{"compound": "monoclinic Sc₂InAlN₄", "space_group": "C2/m, monoclinic", "method": "PET-MAD-S 1.6 (machine-learned potential)", "remark": "without LO-TO splitting", "highest phonon wavenumber at q = 0 (without LO–TO splitting) [cm^-1]": 689}
{"compound": "rhombohedral InAlNSb", "space_group": "R3m, rhombohedral", "method": "PET-OMAD-S (machine-learned potential)", "remark": "without LO-TO splitting", "highest phonon wavenumber at q = 0 (without LO–TO splitting) [cm^-1]": 671}
{"compound": "Li6AgZn", "space_group": "R-3m", "method": "PET-OMat-S (machine-learned potential)", "remark": "without LO-TO splitting", "highest phonon wavenumber at q = 0 (without LO–TO splitting) [cm^-1]": 361}
{"compound": "HfTa2C3", "space_group": "P-3m1", "method": "PET-OMat-S (machine-learned potential)", "remark": "without LO-TO splitting", "highest phonon wavenumber at q = 0 (without LO–TO splitting) [cm^-1]": 631}
{"compound": "monoclinic Ni₃Sn₂Bi₂", "space_group": "C2/m, monoclinic", "method": "PET-OMat-S (machine-learned potential)", "remark": "without LO-TO splitting", "highest phonon wavenumber at q = 0 (without LO–TO splitting) [cm^-1]": 195}
{"compound": "tetragonal Hf₄TiN₅", "space_group": "I4/mmm, tetragonal", "method": "GGA-PBEsol", "remark": "without LO-TO splitting", "highest phonon wavenumber at q = 0 (without LO–TO splitting) [cm^-1]": 643}
{"compound": "monoclinic GaAlS₃", "space_group": "C2/m, monoclinic", "method": "GGA-PBEsol", "remark": "without LO-TO splitting", "highest phonon wavenumber at q = 0 (without LO–TO splitting) [cm^-1]": 402}
{"compound": "orthorhombic HfZrAs₄", "space_group": "Pmn2₁, orthorhombic", "method": "MACE-MPA-0 (machine-learned potential)", "remark": "without LO-TO splitting", "highest phonon wavenumber at q = 0 (without LO–TO splitting) [cm^-1]": 218}